Relaxed structures from a DFT study of Cl on N's site in GaAl7N8 (Cm)

They can include metastable forms and reference structures, such as a clean host or a free molecule. Learned potentials proposed many of the starting structures, and made any amorphous part.

A periodic cell (Al28ClGa4N31, charge -2, atomic moments summing to 0.8 μB), relaxed in r2SCAN with forces of up to 0.10 eV/Å left:
64
Lattice="-5.0094 -6.2314 -5.3961 5.0094 -6.2314 5.3961 -5.0098 -6.2314 5.3975" pbc="T T T"
Al -5.058 -7.802 -2.707
Al -2.734 -6.264 -2.433
N -4.545 -6.216 -1.857
Al -2.475 -9.367 -1.821
N -4.391 -9.309 -1.773
Cl -2.393 -6.764 -0.307
N -1.87 -9.467 -0.052
N -1.979 -12.442 0.031
Ga -0.026 -12.416 0.022
N -7.026 -9.357 0.032
Ga -5.093 -9.388 0.039
Al -4.982 -6.245 0.001
Al -0.005 -3.129 0.046
N -1.922 -3.038 0.012
Ga -0.023 -5.929 0.15
Al -7.559 -10.975 0.913
N -4.463 -10.986 0.941
N 0.569 -10.803 0.902
N 0.606 -7.733 0.897
Al -2.307 -4.639 0.904
N 0.56 -1.565 0.903
Al -2.558 -10.893 0.972
N -4.559 -7.799 0.995
N 0.867 -4.398 1.091
Al -2.753 -8.343 1.18
N -6.862 -14.129 2.591
Al -4.997 -13.999 2.715
N -1.93 -14.035 2.724
N -1.899 -10.964 2.747
Al -0.045 -10.874 2.677
N -6.886 -10.844 2.722
N -1.86 -7.756 2.714
Al 0.016 -7.744 2.671
N -1.875 -4.625 2.743
Al 0.041 -4.633 2.725
Al -5.014 -10.91 2.755
Al -5.068 -7.795 2.773
Al -2.54 -9.369 3.539
N 0.626 -9.327 3.531
N -4.398 -15.563 3.589
Al -2.525 -15.567 3.625
N -4.384 -12.454 3.614
Al 2.511 -9.329 3.612
N -4.371 -6.233 3.574
Al -2.474 -6.217 3.557
N 0.626 -6.202 3.596
Al 2.516 -6.199 3.617
Al -2.494 -12.475 3.654
N -4.452 -9.344 3.662
N -1.895 -9.315 5.327
N -1.867 -6.226 5.303
Al -5.014 -15.508 5.382
N -1.875 -12.444 5.437
Ga 0.043 -9.34 5.382
Al 0 -6.251 5.378
Al -2.532 -7.754 6.234
Al -2.514 -13.991 6.324
N 0.723 -10.949 6.302
Al -2.367 -10.838 6.323
Al 2.496 -7.757 6.323
N 0.623 -7.749 6.323
N -1.938 -13.993 8.137
N -1.803 -10.927 8.116
Al 0.073 -10.902 8.095

A periodic cell (Al28ClGa4N31, charge -1, atomic moments summing to 0.4 μB), relaxed in r2SCAN with forces of up to 0.17 eV/Å left:
64
Lattice="-5.0094 -6.2314 -5.3961 5.0094 -6.2314 5.3961 -5.0098 -6.2314 5.3975" pbc="T T T"
Al -5.054 -7.807 -2.714
Al -2.688 -6.272 -2.264
N -4.502 -6.216 -1.887
Al -2.478 -9.365 -1.82
N -4.385 -9.304 -1.779
Cl -2.359 -6.791 -0.24
N -6.939 -12.455 0.001
N -1.977 -12.445 0.024
Ga -0.03 -12.417 0.002
N -1.864 -9.473 -0.046
Ga -5.077 -9.368 0.022
N -7.011 -9.307 0.001
Al -4.974 -6.246 -0.005
Al 0.002 -3.109 0.05
N -1.914 -3.036 0.002
Ga -0.005 -5.917 0.162
N -4.478 -10.977 0.933
Al -7.53 -10.866 0.854
N 0.612 -10.832 0.913
N 0.601 -7.732 0.902
Al -2.298 -4.624 0.928
N 0.606 -1.536 0.912
Al -2.565 -10.907 0.963
N -4.549 -7.796 0.992
N 0.874 -4.38 1.092
Al -2.757 -8.369 1.214
N -6.909 -14.074 2.565
Al -5.009 -13.994 2.707
N -1.925 -14.027 2.705
N -1.895 -10.978 2.734
N -6.939 -10.899 2.669
Al -5.027 -10.915 2.74
Al -0.044 -10.869 2.675
N -1.868 -7.759 2.746
Al 0.01 -7.743 2.678
Al 0.04 -4.631 2.728
Al -5.074 -7.789 2.768
N -1.879 -4.629 2.769
Al -2.547 -9.392 3.533
N 0.628 -9.332 3.527
N -4.414 -15.555 3.584
Al -2.534 -15.549 3.604
N -4.404 -12.451 3.609
Al -2.509 -12.479 3.641
Al 2.505 -9.333 3.599
N -4.376 -6.232 3.57
Al -2.486 -6.218 3.59
N 0.605 -6.2 3.611
Al 2.506 -6.2 3.616
N -4.474 -9.353 3.655
N -1.878 -9.356 5.308
Al -5.006 -15.518 5.39
N -1.867 -12.444 5.416
Ga 0.059 -9.355 5.374
Al -0.025 -6.249 5.392
Al -2.51 -7.849 6.192
Al -2.52 -13.969 6.319
N 0.738 -10.955 6.295
Al -2.363 -10.857 6.321
N 0.607 -7.752 6.318
Al 2.486 -7.755 6.31
N -1.943 -13.998 8.128
N -1.806 -10.921 8.113
Al 0.072 -10.904 8.087

A periodic cell (Al28ClGa4N31, charge -1, atomic moments summing to 0.4 μB), relaxed in r2SCAN with forces of up to 0.15 eV/Å left:
64
Lattice="-5.0094 -6.2314 -5.3961 5.0094 -6.2314 5.3961 -5.0098 -6.2314 5.3975" pbc="T T T"
Al -4.971 -7.777 -2.738
N -4.36 -9.347 -1.855
Al -2.492 -9.357 -1.838
Al -7.492 -9.336 -1.825
N -4.409 -6.242 -1.751
Al -2.486 -6.233 -1.781
Al -2.474 -3.121 -1.793
N -6.866 -9.29 -0.06
Ga -4.932 -9.217 -0.051
Ga -0.278 -0.364 -0.138
N -1.952 -9.337 0.009
N -1.948 -6.24 0.022
Ga -0.001 -6.187 0.01
N -1.936 -3.151 0.012
Al -0.004 -3.004 0.003
Al -5.01 -6.238 0.056
Al -6.686 -10.898 0.909
Al -2.556 -10.924 0.887
Al -2.523 -7.765 0.946
N 0.605 -7.818 0.87
Al -2.513 -4.678 0.919
N 0.613 -4.599 0.873
N -4.629 -10.824 0.99
N -4.39 -7.724 0.978
N 0.826 -1.678 1.018
Al -0.011 -4.643 2.64
Al -4.988 -14.018 2.702
N -1.874 -14.013 2.669
N -1.937 -10.895 2.701
N -1.884 -7.818 2.696
Al -0.013 -7.816 2.651
N -1.886 -4.641 2.689
N -6.859 -14.011 2.755
N -6.816 -10.922 2.793
Al -4.937 -10.884 2.832
Al -5.021 -7.755 2.798
Al -0.09 -10.929 2.911
N 0.505 -6.234 3.393
N -4.253 -6.203 3.506
Al 2.408 -6.242 3.529
N -4.399 -15.577 3.59
N -4.349 -12.482 3.577
Al -2.479 -12.492 3.591
N 0.625 -9.352 3.565
N -4.372 -9.329 3.624
Al -2.509 -9.318 3.621
Al -2.402 -6.221 3.622
Al -5.114 -15.411 5.264
Al 0.283 -6.289 5.328
N 2.172 -6.185 5.334
N -1.902 -12.457 5.392
N -1.906 -9.368 5.384
Ga 0.014 -9.378 5.424
N -1.699 -6.269 5.377
Al 2.498 -7.766 6.245
Al -2.5 -14.033 6.27
N 0.614 -10.959 6.329
Al -2.508 -10.889 6.289
Al -2.371 -7.774 6.306
Cl -4.024 -17.007 6.375
N 0.576 -7.87 6.374
N -1.932 -14.034 8.055
N -1.884 -10.918 8.086
Al 0.03 -10.935 8.12

A periodic cell (Al56ClGa8N63, charge -1, atomic moments summing to 0.4 μB), relaxed in r2SCAN with forces of up to 0.14 eV/Å left:
128
Lattice="-10.0192 -6.2314 0.0014 10.0192 -6.2314 -0.0014 -0.0004 -6.2314 10.7936" pbc="T T T"
Al 7.505 -7.765 0.841
Al -2.552 -10.911 0.889
Al 3.111 -10.9 0.909
Cl 0.84 -10.835 0.947
Al -7.432 -7.803 0.923
N -4.358 -7.757 0.932
Al -2.491 -7.792 0.912
N 0.645 -7.781 0.911
Al 2.581 -7.752 0.883
N -4.486 -4.719 0.927
Al -2.537 -4.689 0.903
Al 2.529 -4.665 0.882
N 0.617 -4.618 0.905
N 5.568 -7.828 0.988
N 5.555 -4.579 1.002
N 0.804 -1.731 1.051
Al -5.052 -10.881 2.721
N -1.913 -10.9 2.706
Al -9.999 -7.787 2.679
N -6.844 -7.773 2.734
Al -4.97 -7.786 2.715
N -1.877 -7.802 2.696
Al 0.024 -7.782 2.697
N 3.088 -7.783 2.715
Al 4.989 -7.793 2.714
N 8.13 -7.78 2.672
N -1.908 -4.668 2.687
Al 0.011 -4.65 2.679
N 3.077 -4.667 2.713
N 3.206 -10.905 2.761
Al -4.919 -4.67 2.776
Al -0.092 -10.915 2.968
Al -2.521 -12.483 3.577
N 0.62 -12.47 3.63
Al 2.534 -12.466 3.599
Al -7.517 -9.332 3.59
N -4.412 -9.342 3.615
Al -2.53 -9.34 3.593
N 0.629 -9.338 3.591
Al 2.532 -9.342 3.606
N 5.628 -9.326 3.622
Al 7.528 -9.324 3.577
N -4.332 -6.24 3.575
Al -2.448 -6.232 3.6
N 0.576 -6.223 3.6
Al 2.48 -6.219 3.596
N 5.611 -6.224 3.558
N 0.61 -3.112 3.584
N -1.899 -12.466 5.378
Al 0.007 -12.48 5.417
N 3.06 -12.457 5.399
N -6.919 -9.353 5.394
Al -5.018 -9.352 5.389
N -1.951 -9.353 5.378
Ga -0.003 -9.313 5.446
N 3.106 -9.332 5.403
Al 5.016 -9.332 5.399
N 8.068 -9.342 5.384
Ga -5.006 -6.228 5.397
N -1.894 -6.23 5.395
Al 0.01 -6.23 5.418
N 3.045 -6.229 5.398
Ga 4.997 -6.229 5.394
Ga -0.003 -3.127 5.398
Al -2.493 -14.019 6.293
N 0.622 -13.992 6.306
Al 2.51 -14.027 6.29
Al -7.516 -10.902 6.312
N -4.384 -10.874 6.304
Al -2.492 -10.91 6.29
N 0.61 -10.941 6.303
Al 2.502 -10.893 6.296
N 5.628 -10.856 6.289
Al 7.52 -10.903 6.288
N -4.405 -7.832 6.278
Al -2.515 -7.792 6.276
Al 2.497 -7.781 6.325
N 5.638 -7.813 6.312
N 0.615 -4.697 6.324
N 0.607 -7.748 6.354
Al -5.039 -7.801 8.041
N -1.937 -7.788 8.044
Al -4.987 -14.028 8.087
N -1.872 -14.026 8.087
Al 0.031 -14.002 8.065
N 3.09 -14.039 8.073
N -6.863 -10.893 8.09
Al -4.978 -10.903 8.082
N -1.874 -10.916 8.076
Al 0.031 -10.908 8.094
N 3.092 -10.879 8.072
Al 4.976 -10.887 8.052
N 8.124 -10.921 8.078
N 3.151 -7.792 8.093
Al 0.009 -4.702 8.112
Al -0.026 -7.765 8.187
N 5.477 -12.462 8.834
Al 7.393 -12.476 8.92
N 5.651 -9.353 8.937
N -4.361 -9.34 8.909
N 0.735 -6.198 8.881
Al -2.49 -15.602 8.967
N 0.61 -15.561 8.961
Al 2.522 -15.585 8.972
Al -7.459 -12.458 8.991
N -4.368 -12.466 8.965
Al -2.475 -12.464 8.972
N 0.65 -12.469 8.95
Al 2.584 -12.454 9.003
N 0.616 -9.376 8.972
Al -2.467 -9.341 8.973
Al 2.498 -9.336 8.983
Al -0.066 -15.337 10.649
Ga -0.311 -6.716 10.604
N 3.125 -15.55 10.75
N 7.221 -12.42 10.719
Ga -4.936 -9.29 10.734
N -1.893 -15.569 10.784
N -6.802 -12.495 10.777
Al -4.92 -12.517 10.754
N -1.957 -12.473 10.787
Ga 0.015 -12.399 10.783
N 3.169 -12.441 10.79
Al 5.27 -12.429 10.779
N -1.975 -9.411 10.79
Al -0.025 -9.262 10.776
N 3.086 -9.341 10.761
Ga 5.003 -9.334 10.777
